Calculated properties

Formula, Symmetry, System, Method, Remark, Result
MgLaCd2, R-3m, on the lattice of MgLaAg2, r2SCAN meta-GGA, -, ρλ figure of merit for c-axis transport 12.73 10⁻¹⁶ Ω m²
Pb4Hg3S6Se, R3m, at 1 GPa, optB88-vdW, -, volume 32 Å³ per atom
CsKCdO2, C2/m, -, DFT (PBEsol), -, aggregate shear-wave velocity VS 1.520 km s⁻¹; Debye temperature ΘD from the average sound velocity 180.2 K
Ti3W3Si4, #38, -, PET-OMAD-S (machine-learned potential), without LO-TO splitting, ω_max(Γ) 487 1/cm